crystal	space group	lab value	method	result
orthorhombic CsLaZnTe<sub>3</sub>	Cmcm	density 5.248 g/cm³ (orthorhombic, 153 K, calculated from X-ray cell)	r2SCAN meta-GGA	ρ<sub>calc</sub> 5.01 g/cm3; energy relative to the most stable decomposition products -5 meV/atom; E<sub>coh</sub> 3.52 eV atom⁻¹
triclinic Cs<sub>3</sub>Tl<sub>2</sub>Cl<sub>5</sub>	P-1	-	r2SCAN+rVV10	ρ<sub>calc</sub> 5.15 g/cm3; energy relative to the most stable decomposition products 23 meV/atom; E<sub>coh</sub> 3.23 eV atom⁻¹
BeSc2S4	Pnma	-	r2SCAN meta-GGA	ρ<sub>calc</sub> 2.76 g/cm3; E<sub>coh</sub> 5.27 eV atom⁻¹
monoclinic Mn<sub>2</sub>CrF<sub>6</sub>	P2<sub>1</sub>	-	r2SCAN+rVV10	ρ<sub>calc</sub> 3.98 g/cm3; energy relative to the most stable decomposition products 32 meV/atom; E<sub>coh</sub> 4.61 eV atom⁻¹
LiCoMoCl6	P312	-	r2SCAN+rVV10	ρ<sub>calc</sub> 3.26 g/cm3; energy relative to the most stable decomposition products 45 meV/atom; E<sub>coh</sub> 3.62 eV atom⁻¹
AgCuZr2S4	C2/m	-	r2SCAN meta-GGA	ρ<sub>calc</sub> 5.51 g/cm3; energy relative to the most stable decomposition products 200 meV/atom; E<sub>coh</sub> 4.90 eV atom⁻¹; total DOS at the Fermi energy 0.40 per eV per atom
monoclinic SrCaOI<sub>2</sub>	C2/m	-	r2SCAN+rVV10	ρ<sub>calc</sub> 4.47 g/cm3; energy relative to the most stable decomposition products 79 meV/atom; E<sub>coh</sub> 4.38 eV atom⁻¹
monoclinic K<sub>2</sub>Nb<sub>2</sub>WO<sub>9</sub>	Cm	-	r2SCAN meta-GGA	ρ<sub>calc</sub> 5.23 g/cm3; energy relative to the most stable decomposition products 31 meV/atom; E<sub>coh</sub> 6.07 eV atom⁻¹
Ti2Nb4C	C2/m	-	r2SCAN+rVV10	ρ<sub>calc</sub> 7.21 g/cm3; E<sub>coh</sub> 6.65 eV atom⁻¹; total DOS at the Fermi energy 0.98 per eV per atom
ZrAg2Zn	Fm-3m	-	DFT (PBE)	ρ<sub>calc</sub> 8.55 g/cm3; energy relative to the most stable decomposition products 52 meV/atom; E<sub>coh</sub> 3.19 eV atom⁻¹; total DOS at the Fermi energy 0.38 per eV per atom
FePt2Cu	P4/mmm	density 15.62 g/cm³ (tulameenite, calculated from X-ray cell)	r2SCAN meta-GGA	ρ<sub>calc</sub> 15.46 g/cm3; energy relative to the most stable decomposition products 21 meV/atom; E<sub>coh</sub> 5.29 eV atom⁻¹; total DOS at the Fermi energy 0.29 per eV per atom
YTiB4	P6/mmm	-	r2SCAN meta-GGA	ρ<sub>calc</sub> 4.90 g/cm3; energy relative to the most stable decomposition products 41 meV/atom; E<sub>coh</sub> 6.43 eV atom⁻¹; total DOS at the Fermi energy 0.24 per eV per atom